crystal  case  theory  remark  Zn 1s binding energy shift in the initial-state approximation, relative to the Zn mean in the pristine film [eV]  initial-state chemical shift of the Zn 1s XPS binding energy from the same atom's defect-free value [eV]
amorphous In-Ga-Zn oxide (In:Ga:Zn = 1:3:6)  Zn atom (bonded to 3 O; to 4 O without the defect; 2.37 Å from the defect) at an O vacancy holding one H (charge +1; as H on metal; the missing O was bonded to 1 In, 1 Ga and 2 Zn; nearest metals Ga at 1.9 Å, Zn at 2.0 Å, Zn at 2.4 Å, In at 2.8 Å and Zn at 3.6 Å)  r2SCAN  not checked against measurements; a learned potential made the glass; without the cell's charged background, about 0.2 eV higher per unit of positive charge; with the core hole its sign may differ  0.53  0.90
underdense amorphous InGaZnO4 of density 5.53 g/cm³  Zn atom (bonded to 4 O; 3.78 Å from the defect) at interstitial H (charge -1; as H on metal; nearest metals Zn at 1.7 Å, Zn at 1.7 Å, Ga at 3.3 Å, Zn at 3.5 Å and In at 3.7 Å)  r2SCAN  not checked against measurements; a learned potential made the glass; usually not the lowest form at this charge; without the cell's charged background, about 0.2 eV higher per unit of positive charge; with the core hole its sign may differ  -0.32  0.06
indium zinc oxide (amorphous, 1 In per 3 Zn)  Zn atom (bonded to 4 O; 3.46 Å from the defect) at an O vacancy holding one H (charge +1; as H on metal; the missing O was bonded to 2 In and 2 Zn; nearest metals Zn at 1.8 Å, In at 2.2 Å, In at 2.4 Å, Zn at 2.6 Å and Zn at 3.0 Å)  r2SCAN  not checked against measurements; a learned potential made the glass; without the cell's charged background, about 0.2 eV higher per unit of positive charge; with the core hole its sign may differ  0.02  -0.03
amorphous indium gallium zinc oxide with an atomic ratio of In:Ga:Zn = 4:2:3  Zn atom (bonded to 4 O; 2.55 Å from the defect) at an O vacancy holding two H (charge 0; as two H on metals; the missing O was bonded to 3 In and 1 Zn; nearest metals Zn at 2.1 Å, In at 2.2 Å, In at 2.3 Å, In at 2.5 Å and Zn at 3.1 Å)  r2SCAN  not checked against measurements; a learned potential made the glass; with the core hole its sign may differ  0.33  0.04
amorphous indium gallium zinc oxide with an atomic ratio of In:Ga:Zn = 1:3:2  Zn atom (bonded to 4 O; 3.71 Å from the defect) at interstitial H (charge -1; as a hydroxyl; nearest metals Ga at 2.4 Å, Ga at 2.5 Å, Zn at 2.6 Å, Zn at 2.7 Å and In at 2.8 Å)  r2SCAN  not checked against measurements; a learned potential made the glass; metals trap two of the electrons, and in HSE06 such forms are almost never as stable as charge +1; without the cell's charged background, about 0.2 eV higher per unit of positive charge; with the core hole its sign may differ  0.08  0.18
amorphous indium gallium zinc oxide with an atomic ratio of In:Ga:Zn = 1:4:1  Zn atom (with a share of the trapped electrons; neighbours O at 1.99, 2.05, 2.15 and 2.20 Å; nearest metal Ga at 2.40 Å; 3.17 Å from the defect) at an O vacancy holding one H (charge -1; as H on metal; the missing O was bonded to 3 Ga; nearest metals Ga at 1.8 Å, Ga at 2.2 Å, Ga at 2.4 Å, Ga at 2.8 Å and Zn at 3.2 Å)  r2SCAN  not checked against measurements; a learned potential made the glass; it may ionize in a larger cell; metals trap two of the electrons, and in HSE06 such forms are almost never as stable as charge +1; without the cell's charged background, about 0.2 eV higher per unit of positive charge; with the core hole its sign may differ  0.02  -0.20
indium zinc oxide (amorphous, 1 In per 5 Zn)  Zn atom (with a share of the trapped electrons; neighbours O at 1.94, 1.98 and 2.06 Å; nearest metal In at 2.85 Å; 4.37 Å from the defect) at interstitial H (charge -1; as a hydroxyl; nearest metals Zn at 2.3 Å, Zn at 2.4 Å, Zn at 2.4 Å, Zn at 2.5 Å and In at 2.8 Å)  r2SCAN  not checked against measurements; a learned potential made the glass; it may ionize in a larger cell; metals trap two of the electrons, and in HSE06 such forms are almost never as stable as charge +1; without the cell's charged background, about 0.2 eV higher per unit of positive charge; with the core hole its sign may differ  0.57  0.40
amorphous In-Ga-Zn oxide (In:Ga:Zn = 2:1:2)  Zn atom (bonded to 5 O; 3.14 Å from the defect) at interstitial H (charge -1; as a hydroxyl; nearest metals Zn at 2.5 Å, In at 2.7 Å, Ga at 2.7 Å, Ga at 2.9 Å and Ga at 3.0 Å)  r2SCAN  not checked against measurements; a learned potential made the glass; it may ionize in a larger cell; metals trap two of the electrons, and in HSE06 such forms are almost never as stable as charge +1; includes a lasting rearrangement of the glass; without the cell's charged background, about 0.2 eV higher per unit of positive charge; with the core hole its sign may differ  0.40  0.09
amorphous In-Ga-Zn oxide (In:Ga:Zn = 5:1:6)  Zn atom (neighbours O at 1.94, 1.97, 1.97 and 2.10 Å; nearest metal In at 3.05 Å; 2.45 Å from the defect) at interstitial H (charge +1; as a hydroxyl; nearest metals Zn at 2.3 Å, Zn at 2.5 Å, In at 2.5 Å, In at 2.7 Å and In at 2.9 Å)  r2SCAN  not checked against measurements; a learned potential made the glass; without the cell's charged background, about 0.2 eV higher per unit of positive charge; with the core hole its sign may differ  0.55  0.36
gallium zinc oxide (amorphous, 1 Ga per 5 Zn)  Zn atom (bonded to 4 O; 3.73 Å from the defect) at an O vacancy holding one H (charge +1; as H on metal; the missing O was bonded to 4 Zn; nearest metals Zn at 1.7 Å, Zn at 2.1 Å, Zn at 2.8 Å, Zn at 3.2 Å and Zn at 3.6 Å)  r2SCAN  not checked against measurements; a learned potential made the glass; includes a lasting rearrangement of the glass; without the cell's charged background, about 0.2 eV higher per unit of positive charge; with the core hole its sign may differ  -0.26  -0.28
amorphous indium gallium zinc oxide with an atomic ratio of In:Ga:Zn = 1:2:1  Zn atom (bonded to 4 O; 3.98 Å from the defect) at an O vacancy (charge 0; the missing O was bonded to 3 In; nearest metals In at 1.8 Å, In at 2.0 Å, In at 2.6 Å, Ga at 3.4 Å and Ga at 4.0 Å)  r2SCAN  not checked against measurements; a learned potential made the glass; includes a lasting rearrangement of the glass; with the core hole its sign may differ  -0.55  -0.13
amorphous indium gallium zinc oxide with an atomic ratio of In:Ga:Zn = 1:1:4  Zn atom (bonded to 5 O; to 4 O without the defect; 3.61 Å from the defect) at interstitial H (charge -1; as a hydroxyl; nearest metals Ga at 2.5 Å, Zn at 2.7 Å, In at 2.8 Å, Ga at 3.4 Å and Zn at 3.6 Å)  r2SCAN  not checked against measurements; a learned potential made the glass; metals trap two of the electrons, and in HSE06 such forms are almost never as stable as charge +1; includes a lasting rearrangement of the glass; without the cell's charged background, about 0.2 eV higher per unit of positive charge; with the core hole its sign may differ  -0.68  -0.98